Calculated properties

At the PBEsol level, CdLaPt2Al2 [P-3m1] shows a lowest optical phonon at the zone centre (negative if imaginary) of 75.82 cm⁻¹. At the HSE06 level, half-Heusler ZrPdSn (-1% biaxial strain in the (111) plane) shows a theoretical band gap of 0.65 eV. At the HSE06 level, HgSe [#160] (on the lattice of CdSe) shows a theoretical band gap of 0.00 eV. Experimentally, unstrained HgSe (F-43m) has a band gap of 0.0 eV (zero-gap material). According to HSE06, Cu4SSeTe2 [P3m1] (+3% biaxial strain in the (10-10) plane, other dimensions held) has a theoretical band gap of 0.00 eV.